Calculated properties

* Sr2Zn15Al2 [R-3m]: DFT (r2SCAN) states at the Fermi level 0.18 per eV per atom
* high-temperature hexagonal barium aluminum oxide: r²SCAN with spin–orbit coupling valence spin splitting 0.00 meV, conduction spin splitting 0.00 meV